We ran r²SCAN+rVV10 on the reaction O-H* + O-Zr(NEtMe)3* → (O)2Zr(NEtMe)2* + HNEtMe (later ligand exchange; following O-H* + Zr(NEtMe)4 → O-Zr(NEtMe)3* + HNEtMe; the grafted Zr is bonded to two O of the surface) on hydroxylated monoclinic ZrO2(-111) with 4.5 bridging OH/nm² (surface cell area 1.33 nm²) and found that its transition-state interatomic distance of the H–N bond made in the reaction is 1.37 Å, its d(O–H) at the TS (bond cleaved) is 1.17 Å, its R(Zr-N) in the transition-state geometry, shorter of the two bonds broken is 2.24 Å, its R(Zr-N) in the transition-state geometry, longer of the two bonds broken is 3.28 Å and its lower bound on ν‡ (imaginary mode, absolute value) is 832 1/cm.

When an O atom (bonded to 1 H at 1.00 Å and 2 Al at 1.77 to 1.80 Å; bonded to the added H; 1.2 Å into the amorphous Al2O3 from the interface) at interstitial H (charge +1; 0.4 Å into the amorphous Al2O3 from the interface) in a stack of Al2O3 on SiO2 (both amorphous) is calculated with r²SCAN ΔSCF on HSE06 geometries (remark: atoms' shifts narrowly missed their lab check; one small model of the interface), the O 1s binding energy shift relative to the average inside the defect-free amorphous Al2O3 is 2.63 eV.

When bis(1-dimethylamino-2-methyl-2-propoxo)nickel adsorbed on α-cristobalite SiO2(101) with 4.9 single silanols per nm² (associative (non-dissociative) adsorption at 0.61 nm⁻²) is calculated with RPBE-D3//r²SCAN+rVV10 (remark: the same calculation in r2SCAN+rVV10 missed its lab check), the adsorption energy E_ads (negative = exothermic) is -1.68 eV.

When the gas-phase reaction AlHEt2 → AlHEt + Et is calculated with a collision-limit estimate on ωB97M(2)//PBE0-D3(BJ) (remark: not checked against measurements), the log10(k∞,max/s⁻¹) at 200 °C is -16.3, the log10(k∞,max/s⁻¹) at 300 °C is -10.0 and the log10(k∞,max/s⁻¹) at 400 °C is -5.5.

When single Hf atom on freestanding graphene with an alternating N/O-substituted divacancy of 4 rim atoms is calculated with rev-vdW-DF2 on r²SCAN+rVV10 geometries (remark: the same calculation in r2SCAN+rVV10 missed its lab check), the binding energy at the most stable site, relative to the free atom (positive = bound) is 7.69 eV, the transition-state energy relative to the isolated atom, for passage through the sheet is -4.78 eV, the lowest-energy-site energy with respect to an adatom on the pristine monolayer is -6.07 eV and the ETS for penetration vs. adatom on the pristine sheet is -3.17 eV.

We ran r²SCAN + T-matrix and Boltzmann transport on a Sc substitutional on C in 3C-SiC in F-43m (q = +3, Sc relaxed off-site to a vacancy–interstitial-like geometry, no electron–phonon scattering, defect density 1e20 cm⁻³) (remark: this method missed its lab check on dopants that give free carriers; the defect's scattering is probably a little low; rough, as an atom is too loosely held to be harmonic) and found that its avg. phonon-defect scattering rate (ΔIFC only, f = 2 THz) is 190 ns⁻¹, its avg. phonon-defect scattering rate (ΔIFC only, f = 3 THz) is 3.9 ns⁻¹, its avg. phonon-defect scattering rate (ΔIFC only, f = 4 THz) is 9.2 ns⁻¹, its avg. phonon-defect scattering rate (ΔIFC only, f = 6 THz) is 100 ns⁻¹, its avg. phonon-defect scattering rate (ΔIFC only, f = 8 THz) is 230 ns⁻¹ and its avg. phonon-defect scattering rate (ΔIFC only, f = 12 THz) is 160 ns⁻¹.

When the I2 stacking fault on (0001) in GaN in P63mc (free-electron density of 10×10²⁰ /cm³) is calculated with r²SCAN, the dilatation normal to the fault plane is 0.002 Å.

We ran HSE on Cd-doped polar orthorhombic ZrO2 (Pca2₁) with Cd on 6.25% of cation sites and charge-compensating vacancies on 3.12% of O sites (zero stress, one Zr30Cd2O62 special quasirandom structure (SQS)) (remark: not checked against measurements) and found that its a-axis lattice constant is 5.269 Å, its lattice constant b is 5.057 Å and its unit-cell parameter c is 5.121 Å.

We ran LC-ωPBE-D3(BJ)/SMD//B3LYP-D4 on the aqueous cleavage of the Si-N bond of Si(OH)3-N(SiH3)2 (a cluster model of silicon nitride) by HO2⁻ (keeping its O-O bond) (1 M etchant, 3 more waters treated explicitly, associative channel) (remark: this method missed its lab check) and found that its Gibbs free energy of the reactant complex relative to the separated reactants at 25 °C is -16.9 kJ/mol, its free energy of the Si–O bond-forming transition state TS1 relative to the isolated reactants at 25 °C is 27.9 kJ/mol, its G(first intermediate, adduct) − G(separated reactants) at 25 °C is 15.7 kJ/mol, its Gibbs free energy change from the separated reactants to the second intermediate, an adduct, at 25 °C is 52.7 kJ/mol and its Gibbs free energy of the product complex relative to the separated reactants at 25 °C is -17.7 kJ/mol.

When a Zn substitutional on Ru in RuAl in Pm-3m is calculated with r²SCAN (remark: not checked against measurements), the Zn impurity formation energy, referenced to bulk Zn and bulk Ru is 0.32 eV.

We ran a collision-limit estimate on CCSD(T)//PBE0-D3(BJ) on the gas-phase reaction AlMe2(OH) → AlMe(OH) + Me (remark: not checked against measurements) and found that its log10(k∞,max/s⁻¹) at 200 °C is -20.1, its log10(k∞,max/s⁻¹) at 300 °C is -13.5 and its log10(k∞,max/s⁻¹) at 400 °C is -8.9.

We ran transition-state theory on ωB97M-V//PBE0-D3(BJ) on the gas-phase reaction AlMe2(OiPr) + HF → AlMeF(OiPr) + CH4 (remark: not checked against measurements; the reactants first form a complex; the barrier from the reactants' complex may be much higher) and found that its base-10 logarithm of the per-molecule reaction rate in s⁻¹ at 200 °C and p(co-reactant) = 100 Pa is 4.5, its base-10 logarithm of the per-molecule reaction rate in s⁻¹ at 300 °C and p(co-reactant) = 100 Pa is 4.2 and its base-10 logarithm of the per-molecule reaction rate in s⁻¹ at 400 °C and p(co-reactant) = 100 Pa is 3.9.

When the gas-phase dissociative electron attachment e⁻ + SnCl3(NHtBu) → SnCl2(NHtBu)⁻ + Cl is calculated with r²SCAN-D4//ωB97X-D3(BJ) (remark: not checked against measurements), the reaction threshold energy from thermochemistry at 0 K is 0.27 eV.

When gaseous B(CH2Ph)Cl2 (name: (benzyl)dichloroborane) is calculated with binary-encounter-Bethe (BEB) theory on Hartree-Fock orbitals with an ωB97M-V threshold (remark: not checked against measurements), the total electron impact ionisation cross-section at 10 eV is 0.318 Å², the total electron impact ionisation cross-section at 12 eV is 1.04 Å², the total electron impact ionisation cross-section at 15 eV is 3.01 Å², the total electron impact ionisation cross-section at 20 eV is 7.70 Å², the total electron impact ionisation cross-section at 30 eV is 14.8 Å² and the total electron impact ionisation cross-section at 50 eV is 20.9 Å².

When MeNCH2 adsorbed on bare Cu(111) (associative (non-dissociative) adsorption at 1.14 nm⁻²) is calculated with r²SCAN+rVV10, the net Bader charge of the adsorbate is 0.04 e and the adsorption-induced work function change is -1.30 eV.

We ran G₀W₀@r²SCAN + r²SCAN relaxation energies on a Ru substitutional on Ba in tetragonal perovskite BaTiO3 (remark: the perfect host is probably unstable at 0 K; less sure for a partly filled d or f shell; a charge may not be stable; the host's gap is unsure; not converged with the cell's size; not checked against measurements) and found that its (-1/-2) thermodynamic transition level above the valence band edge is 3.13 eV.

When a Ge substitutional on Si complexed with a C substitutional on Si in β-Si3N4 in P63/m (charge 0, Cs symmetry, local vibrational mode: the 2nd highest of 4, in a phonon gap) is calculated with PBEsol at r²SCAN's lattice (remark: its lab check passed, but had no case like this), the ν_harm is 813 1/cm.

We ran r²SCAN-D4//ωB97X-D3(BJ) on the gas-phase dissociative electron attachment e⁻ + tmeda → CH2NMe2⁻ + CH2NMe2 (parent molecule: tetramethylethylenediamine) (remark: not checked against measurements) and found that its reaction threshold energy from thermochemistry at 0 K is 3.06 eV.

When interstitial W in monoclinic HfO2 in P21/c (charge -3, spin 1/2, about C1 symmetry, nucleus: Hf with 7 O at 2.10 to 2.27 Å and 1 W at 2.57 Å, 2.57 Å from the atom with the most spin) is calculated with HSE (remark: this charge is never the stable one), the ∫(ρ↑ − ρ↓) dV over the atom's Voronoi cell is 0.170 electrons, the local s-channel spin population (PAW-sphere projection) is 0.002 electrons, the p-projected spin magnetization within the atom's PAW sphere is 0.004 electrons and the d-projected spin magnetization within the atom's PAW sphere is 0.116 electrons.

When the reaction [C5H7O2]* + MoCl5 → Cl* + [C5H7O2]MoCl4* at a full inhibitor layer of acetylacetone (enol) (bound by Hacac → C5H7O2* + ½ H2; 3.4 per nm²) on bare TiN(100) (1.78 nm² cell) is calculated with rev-vdW-DF2//r²SCAN+rVV10 (remark: not checked against measurements; from a constrained structure, not a true saddle), the apparent activation energy relative to the separated reactants is 0.52 eV.

When migration of the Al self-interstitial along the Σ5 (310)[001] STGB in CsCl-type IrAl is calculated with GGA-PBEsol (remark: not checked against measurements), the segregation energy of the defect from the IrAl lattice interior (negative = trapped at the boundary) is -7.71 eV.

When the gas-phase protolysis AlH(CH3)2 + CH3OH → Al(CH3O)(CH3)2 + H2 is calculated with ωB97M-V//ωB97X-D3(BJ), the transmission coefficient κ (Eckart tunneling, highest TS, 100 °C) is 1, the transmission coefficient κ (Eckart tunneling, highest TS, 200 °C) is 1, the transmission coefficient κ (Eckart tunneling, highest TS, 300 °C) is 1 and the transmission coefficient κ (Eckart tunneling, highest TS, 400 °C) is 1.

We ran r²SCAN+rVV10//rev-vdW-DF2 on the reaction CCCC* → CCC* + C* on the Si-terminated tetragonal WSi2(112) surface (remark: not checked against measurements; the surface itself rearranges) and found that its reaction energy with each species adsorbed separately is 0.12 eV.

When CH3C(CH2)OH adsorbed on Rh(211) is calculated with detailed balance with unit sticking on rev-vdW-DF2 (remark: this method missed its lab check on binding energies), the log10 k_des (s⁻¹) at 200 °C is -1.0, the log10 k_des (s⁻¹) at 300 °C is 2.2 and the log10 k_des (s⁻¹) at 400 °C is 4.4.